Calculated properties

Formula; Method; Calculated direct band gap [eV]
chalcopyrite As₂BeSn; HSE06 hybrid DFT; 1.55